Formula & Symmetry & System & Functional & Remark & Common logarithm of the vacancy content per matrix atom that puts half of the P in P–vacancy complexes at 100 °C & Common logarithm of the vacancy content per matrix atom that puts half of the P in P–vacancy complexes at 400 °C & Common logarithm of the vacancy content per matrix atom that puts half of the P in P–vacancy complexes at 800 °C \\
\hline
cubic platinum dialuminide & Fm-3m, No. 225 & V_Al–P complex & PBEsol on rescaled r2SCAN geometries & not checked against measurements; the lowest interstitial has a host atom off its site, which may take a high barrier to reach; in the undisturbed crystal it would dissolve less, bind to vacancies much more strongly and perhaps move faster & -21.3 & -11.7 & -7.2 \\
cubic cobalt monoaluminide & Pm-3m, No. 221 & V_Al–P complex & r2SCAN & not checked against measurements; run without spin, though r2SCAN would give the crystal moments; the small cell strains the interstitial, raising its energy & -114.3 & -63.2 & -39.5 \\
orthorhombic titanium disilicide & Cmcm, No. 63 & V_Ti–P complex & PBEsol on rescaled r2SCAN geometries & not checked against measurements; the lowest interstitial has a host atom off its site, which may take a high barrier to reach; in the undisturbed crystal it would dissolve less, bind to vacancies more strongly and perhaps move faster & -41.1 & -22.8 & -14.3 \\
tetragonal titanium trialuminide & I4/mmm, No. 139 & V_Al–P complex, lowest-energy Al site & PBEsol on rescaled r2SCAN geometries & not checked against measurements & -63.2 & -35.3 & -22.4 \\
cubic titanium(IV) carbide & Fm-3m, No. 225 & V_C–P complex & PBEsol on rescaled r2SCAN geometries & not checked against measurements; the lowest interstitial has a host atom off its site, which may take a high barrier to reach; in the undisturbed crystal it would dissolve less, bind to vacancies more strongly and perhaps move faster & -46.7 & -25.4 & -15.5 \\